Calculated properties

crystal; symmetry; case; functional; result
PdBe2; R-3m; spin-orbit: if heavy; r2SCAN with the coupling to phonons; electronic heat capacity coefficient calculated with r2SCAN, after any correction for spin-orbit interaction 3.00 mJ/(mol K²)
NaCaTiV₃Co₄Sb₆; Pm; -; DFT-r2SCAN; net magnetization 0.00 μB per atom